Calculated properties

| crystal | space group | case | method | result |
|---|---|---|---|---|
| trigonal NbS$_{5}$Te$_{3}$W$_{3}$ | P3m1 | ε$_{biax}$ = +1.5% in the (0001) plane | r2SCAN+D3(BJ) | out-of-plane strain normal to (0001) -0.542 % |
| orthorhombic Hg$_{3}$Pt$_{3}$Sc$_{2}$Zr | Amm2 | - | r2SCAN+D3(BJ) | average volume per atom 18.9 Å3/atom |